Computed values

Compound; Method; Remark; Energy of reaction with all species adsorbed separately [eV]
SiClF* → SiCl* + F* on the Si-terminated (101̄1) surface of hexagonal MoSi₂; r²SCAN+rVV10//rev-vdW-DF2; not checked against measurements; -0.07
conversion of adsorbed CHCCHCHCC and adsorbed oxygen into adsorbed CCCHCHCC and adsorbed OH on Mo(111); rev-vdW-DF2; not checked against measurements; 0.40